{"compound": "tetragonal AgCd2GaO4", "space_group": "I-42m", "method": "derived from HSE06, and from the study of doping limits (r²SCAN, against HSE06's band edges)", "span between the two doping limits [eV]": 0.54}
{"compound": "monoclinic Ba2LaNbO6", "space_group": "C2/m", "method": "DFT-HSE06", "calculated band gap [eV]": 4.60}
{"compound": "TmIn2Sn", "space_group": "P4/mmm", "method": "DFT-r2SCAN", "bulk modulus [GPa]": 64}
{"compound": "CdGa2SnAs4", "space_group": "I-4", "method": "r²SCAN+rVV10", "shear modulus [GPa]": 35, "Young's modulus [GPa]": 89}